## Ca6GeO8 (No. 225)
rigid-ion Morse (force field) results
atomic volume: 13.9 Å³ per atom

## HgRb2GeSe4 (No. 121)
M06-SX results
theoretical E_gap: 2.81 eV

## CdCu2GeSeS3 (No. 1)
r2SCAN results
directional harmonic mean hole mass ⟨1/mh*⟩⁻¹: 0.333 m_e
maximum phonon frequency at Γ (simulation cell): 346.8 1/cm
energy relative to the composition-weighted average of Cu2CdGeSe4 and Cu2CdGeS4 in their I-4 forms: 3.613 meV/atom

## Li2Ta3Nb3O16 (C2)
LDA results
directional harmonic mean hole mass ⟨1/mh*⟩⁻¹: 1.886 m_e